Calculated properties

Compound & Symmetry & System & Method & Remark & Result \\
\hline
ZrHfO$_4$ & Pc & complex formed by a hydrogen interstitial defect and magnesium at the hafnium position ($\mathrm{H_{i}}$–$\mathrm{Mg_{Hf}}$), μ$_{tot}$(q = +1) = 0 μB, μ$_{tot}$(q = 0) = 1 μB & HSE06 & one charge is never the lowest (negative U); one vibration describes it poorly; from an extrapolated curve; such values missed their lab check & Huang Rhys factor (charge +1, from the geometry of charge 0) 41; Huang Rhys factor (charge 0, from the geometry of charge +1) 120 \\
4H-SiC & P63mc & vanadium (V, which isn't a vacancy) on Si's site next to a vacancy of C, on the hexagonal site of C and the hexagonal site of Si, net spin 1 μB at charge 0 and 0 μB at charge -1 & r2SCAN + one-dimensional multiphonon theory with HSE06 coupling & the spin is unsure; from an extrapolated curve; other routes probably dominate; such values missed their lab check badly, and real capture can be far faster & direct multiphonon capture cross-section at 300 K (hole capture at charge -1) 3.3e-17 cm² \\
β-Si$_3$N$_4$(0001) with 6.0 NH$_2$/nm² and 6.0 NH/nm² & - & band of the symmetric N-H stretch of weakly hydrogen-bonded NH2 bonded to Hf and Si (one mode per cell) at the reacting site before the step N-Hf(NH2)(NMe2)2* + NH3 → N-Hf(NH2)2(NMe2)* + HNMe2 (earlier: Hf(NMe2)4 binds at N-H and loses NMe2 as HNMe2, then NH3 replaces the grafted group's NMe2 with NH2, releasing HNMe2), slab model with a cell area of 1.5 nm² & PBEsol & not checked against measurements; rough, from few k-points & infrared intensity (per cell, summed over both in-plane directions) 35 km/mol \\
α-quartz SiO$_2$ & P3$_2$21 & complex formed by the oxygen self-interstitial and germanium at the silicon position ($\mathrm{O_{i}}$–$\mathrm{Ge_{Si}}$), most stable configuration of each charge state & HSE06 & the supercell may bias an open shell's anisotropy; it may have changed its form; not checked against measurements & transition level above the valence band top at +2% biaxial strain in the (001) plane (-1/-2) 4.176 eV \\
hydroxyl-terminated monoclinic HfO$_2$(-111) (2.3 terminal + 2.3 bridging OH per nm²) & - & ordered monolayer of the silanetriol C4H12O3Si (O-H* + R-Si(OH)3 → O-Si(OH)2R* + H2O, R = butyl) & rev-vdW-DF2 & not checked against measurements; the silanes aren't cross-linked; a small difference, which magnifies errors; at one density or more, protons moved, so the layer isn't quite the equation's product; at one density or more, includes a rearrangement of the surface & reaction energy per added molecule (on going from 2.29 to 4.58 per nm², negative if favourable) -0.9 eV \\
rhenium interstitial embedded in the layer of an unsupported 2H-WSe$_2$ monolayer & - & - & HSE06 & the same atoms are lower as another defect; a hybrid suits the metal reservoir poorly; not checked against measurements & formation energy when neutral (from hcp Re) 5.98 eV \\
hydroxylated α-Al2O3(0001), with 15.3 bridging OH per nm² & - & band of the antisymmetric deformation of CH3 bonded to Si (6 modes per cell) at the reacting site before the step O-SiMe3* + ZnEt2 → O-ZnEt* + SiMe3Et (earlier: SiMe3(NMe2) binds at O-H and loses NMe2 as HNMe2), 1.4 nm² cell & r2SCAN+rVV10 & such values missed their lab check in r2SCAN+rVV10 & harmonic wavenumber (intensity-weighted mean) 1485 cm-1; harmonic wavenumber with D in place of H 1071 cm-1 \\
initially bare Nb(110), after adsorbing 3.3 O per nm² & - & 0.92 nm² cell & r2SCAN+rVV10 & - & mean Bader charge (added O bonded to 3 Nb) -1.25 e; mean O-Nb bond length (added O bonded to 3 Nb) 2.041 Å \\
Pt on Ni's site in amorphous Ni50Ta50 & - & mean over sites & RPBE on r2SCAN geometries & not checked against measurements; a learned potential made the glass; only 2 sites gave a value; sites were chosen for an easy hop of the host's atom & binding energy to a neighbouring Ni vacancy (positive if they attract) 0.27 eV; barrier to hop into a neighbouring Ni vacancy 1.60 eV \\
Al$_3$Ni$_2$ & P-3m1 & vacancy-mediated migration of iridium, substituting for Ni, as a complex with a vacant Ni site & PBEsol on r2SCAN geometries & the same calculation in r2SCAN missed its lab check & activation energy of diffusion at a fixed vacancy concentration 2.97 eV \\
a bilayer of BiTeBr (Te-Bi-Br from the bottom) on BiTeBr (Br-Bi-Te from the bottom) midway between AcB CbA and AcB AcB stacking & - & sites lettered from the bottom, anions in capitals & rev-vdW-DF2 & not checked against measurements; sensitive to the choice of valence shells & energy relative to AcB CbA stacking 13.80 meV per unit cell; interlayer spacing between the facing atomic planes 3.309 Å \\
the reaction SiBr4* → SiBr3* + Br* on Mo/Si-terminated tetragonal MoSi2(110) & - & - & harmonic transition-state theory on rev-vdW-DF2 & this method missed its lab check on barriers; the barrier may be too low, as DFT didn't follow the whole path & log10 of the forward rate constant in s⁻¹ (200 °C) 8.8; log10 of the forward rate constant in s⁻¹ (300 °C) 9.4; log10 of the forward rate constant in s⁻¹ (400 °C) 9.8; log10 of the backward rate constant in s⁻¹ (300 °C, per site at unit coverages) 3.9; log10 of the reaction probability per collision from the gas (300 °C) 0.0 \\